(101) surface of α-cristobalite SiO2 with 4.9 Q³ silanols/nm², band of the Si-Si stretch of Si bonded to three Cl and Si (mixed with the symmetric Si-Cl stretch of Cl bonded to Si; one mode per cell) at the reacting site after the step O-SiMe3* + Si2Cl6 → O-Si(SiCl3)Cl2* + SiMe3Cl (earlier: SiMe3(NMe2) binds at O-H and loses NMe2 as HNMe2; SiCl3 = trichlorosilyl), cell covering 1.6 square nanometres by rev-vdW-DF2 (remark: not checked against measurements; the product may have lower forms) => infrared intensity (per cell, field normal to the surface) 6.7 km/mol